First-principles data

## Cu in Fm-3m, (5 -1 1) surface, unreconstructed, vicinal to (100)
r2SCAN+rVV10 on rescaled PBEsol geometries results
remark: not checked against measurements
WF: 4.55 eV